cubic rocksalt (B1) GaN with magnesium and zirconium substituting 12.5% and 12.5% of the cations, respectively (stress-free, one quasi-random Ga36Mg6Zr6N48 cell) was studied in HSE06 on r2SCAN+rVV10 geometries (remark: this method missed its lab check), where its computed band gap (counting any defect levels) equals 2.78 eV.

GaN (wurtzite), B content 16.7% of cation sites ((0001) film at 0% biaxial strain, one quasi-random Ga40B8N48 cell) was studied in DFT (r2SCAN) (remark: the same calculation in HSE06 missed its lab check), where its computed band gap (counting any defect levels) equals 2.61 eV.